Computed values

Formula	Space group	Case	expt.	Functional	Remark	Result
rock salt SrSe	Fm-3m	(110) face, 8.8 Å film	-	r²SCAN	-	ionization potential 4.37 eV
trigonal Cs6Cu2SO	P-3m1	-	-	PBE+D3(BJ)	-	volume 46.3 A^3/atom
tetragonal ordered Cd0.8Hg0.2S	I-4m2	(100) face, 6.3 Å film	-	LAK	-	calculated direct gap E_g,dir 1.855 eV
tetragonal Mn3CuAs2	P4mm	-	-	PET-OMat-S (machine-learned potential)	-	Voigt–Reuss–Hill shear modulus 26.97 GPa; Young's modulus (Voigt–Reuss–Hill average) 75.58 GPa; C11 167.6 GPa; C12 112.1 GPa; C13 79.93 GPa; C33 276.8 GPa
Mo2SiGe	-	(100) film, about 10 Å thick	-	r²SCAN	-	work function Φ 4.30 eV
InGaS2	R3m	sheet, 1 layer	-	LDA	-	formation enthalpy -0.61 eV atom⁻¹
ZrO2	-	(100) surface slab, about 8 Å thick	-	PBE	-	CBM depth below vacuum 3.82 eV
hcp Sc	P63/mmc	(10-11) surface, 5.0 Å film	-	r²SCAN	doubtful: the average over energy may be far from the value at the Fermi level itself, and can even change the other way	electronic density of states near the Fermi level (within about 0.2 eV) 1.967 states/eV per atom
orthorhombic ordered Sn0.5Si0.5O2	C2221	(110) face, 10.2 Å film	-	PBEsol	-	calculated E_gap 2.54 eV
SnGeO4	Pnc2	-	-	r²SCAN	-	calculated max. energy gap near E_F 2.042 eV; calculated occupied-unoccupied gap 2.042 eV
trigonal Ba3Hf2SnO9	P-3m1	-	-	PBE	-	unit-cell parameter a 5.920 angstrom; lattice parameter c 7.251 angstrom
Cd2SeTe	P-4m2	Sb substituting for Te, 1 in 8	-	LDA	-	unit-cell parameter a 4.375 angstrom; lattice parameter c 6.191 angstrom; average distance from the impurity site to the 4 nearest atoms 2.687 angstrom; ΔV/V (per-atom volumes) -0.212 %
rhombohedral ScInO3	R3c	-	-	LAK	-	volume 12.6 A^3/atom
tetragonal Ga2AlPAs2	I-4m2	-	-	PBE+D3	doubtful: it includes the strain energy of another functional's geometry	formation enthalpy -0.41 eV atom⁻¹
trigonal CsTlI2	P-3m1	(10-10) face, 9.0 Å film	-	HSE06@PBE	-	CBM depth below vacuum 2.33 eV
1T-NiTe2	P-3m1	neutral Te-on-Ni antisite, 27-atom cell, Ni-rich	-	PBE	-	ΔE_f 2.40 eV
triclinic Na7Al3O8	P-1	neutral lithium interstitial, 36-atom cell, from the pure elements	-	r²SCAN	-	ΔE_f 1.35 eV
trigonal ordered HfS0.5SeTe0.5	P3m1	neutral selenium-on-sulfur antisite defect, 24-atom cell, from the pure elements	-	PBE+D3(BJ)	-	ΔE_f 0.46 eV
InGaAl2N4	Pm	neutral Ga-on-Al antisite (site 1 of 2), 32-atom cell, from the pure elements	-	r²SCAN	doubtful: it includes the strain energy of another functional's geometry	ΔE_f 2.07 eV
trigonal ordered Al0.5Ga0.5P	P3m1	(11-20) face, 5.8 Å film	-	HSE06@PBE	-	ionization potential 6.18 eV
tetragonal LaGe2NbO8	I-4m2	-	-	r²SCAN	-	volume 12.7 A^3/atom
rhombohedral CeZrO2S2	R3m	neutral sulfur vacancy (next to 3 Ce), 24-atom cell, from the pure elements	-	PET-OMat-S+D3(BJ) (machine-learned potential)	-	ΔE_f 2.20 eV
hexagonal perovskite RbNiCl3	-	-	-	optB88-vdW	not the ground state	magnetic moment per atom 0.40 Bohr magnetons per atom
oP10-CrB4	-	(010) face, 5.4 Å film	-	LDA	doubtful: it includes the strain energy of another functional's geometry	surface formation energy 4.70 J/m2
orthorhombic YNb2V4Sn6	C222	-	-	r²SCAN	-	electronic density of states near the Fermi level (within about 0.4 eV) 0.534 states/eV per atom; YNb6Sn6–YV6Sn6 mixing energy (P6/mmm endmembers as reference) 16.47 meV per atom
monoclinic YScAl4N6	Pm	-	-	PBE	doubtful: it includes the strain energy of another functional's geometry	YSc5N6–YAl5N6 mixing energy (P2/m endmembers as reference) 81.39 meV per atom
ferroelectric LiNbO3	R3c	(11-20) surface, 5.1 Å film	-	PET-OMAD-S (machine-learned potential)	-	surface formation energy 0.98 J/m2
TaGe2	P6222	-	-	rVV10	-	electronic density of states near the Fermi level (within about 0.2 eV) 0.364 states/eV per atom
Rh2S3	-	(0001) film, about 8 Å thick, with Ir for the outermost Rh	-	HSE06@PBE	-	calculated E_gap 0.54 eV
rhombohedral Sb	R-3m	(10-11) surface, 10.8 Å film	Sb (R-3m): work function 4.7 eV	WC	-	work function Φ 4.55 eV
Sb2Se2Te	R3m	sheet, 3 layers	-	LDA	doubtful	CBM depth below vacuum 4.58 eV
MgScSe2I	I-4m2	-	-	PBEsol	-	C13 40.76 GPa; C33 90.20 GPa; C44 10.36 GPa; Poisson's ratio (Voigt–Reuss–Hill average) 0.370; polycrystalline longitudinal sound velocity 3.857 km/s; polycrystalline transverse sound velocity 1.751 km/s